{"formula": "hcp Fe", "case": "+1.5% uniaxial strain along [11-20]", "xc": "PET-OMAD-S (machine-learned potential)", "lowest optical phonon at the zone centre (negative if imaginary) [cm⁻¹]": 248.1}
{"formula": "ordered CuIn₀.₅Al₀.₅O₂", "sg": "P-3m1", "xc": "PET-OMAD-S+D3(BJ) (machine-learned potential)", "lowest optical phonon at the zone centre (negative if imaginary) [cm⁻¹]": 39.44}
{"formula": "ordered In₀.₅Ga₀.₂₅Al₀.₂₅Sb", "sg": "Cm", "xc": "PET-OMat-S (machine-learned potential)", "lowest optical phonon at the zone centre (negative if imaginary) [cm⁻¹]": 32.13}
{"formula": "RuS₂", "sg": "Pa-3", "case": "on the lattice of RuSe2", "xc": "r2SCAN", "lowest optical phonon at the zone centre (negative if imaginary) [cm⁻¹]": 116.7}